{"compound": "HfZrAg2", "space_group": "Cmm2", "method": "PET-OMat-S (machine-learned potential)", "atomic volume [Å^3/atom]": 20}
{"compound": "AuCu5Zn2", "space_group": "Pbam, No. 55", "system": "Ag substituting for Au, site fraction 1/4", "method": "HISS", "density of states within about 0.4 eV of the Fermi energy [states/eV per atom]": 0.208}